Computed values

With r2SCAN ΔSCF on r2SCAN+rVV10 geometries, we obtain for a surface Zn atom (bonded to 5 O; 2.5 Å below the adsorbate-free surface's top heavy atom) beside reacted AlMe3 (split into C2H6Al (on O) and CH3 (on Ga)) on a-InGaZnO4 (6.9 OH/nm²) (adsorption density 0.86 nm⁻²) (remark: its lab check passed, but had no case like this; one small patch, and a learned potential made the glass; the surface is metastable, as it has a lower form; its calibration, in a metal, may not carry over; other products may be lower) a Zn 2p3/2 core ionization energy (relative to the vacuum level of the surface with no adsorbate, calibrated using one experimental peak) of 1025.92 eV.